DFT (PBEsol) predicts that a neutral zirconium-site vacancy (V_{Zr}) (site 1 of 3) in Hf₄Zr₃Sn [Pmm2, #25] (periodic cell with 32 atoms) has a density of states within about 0.4 eV of the Fermi energy of 1.030 states/eV per atom.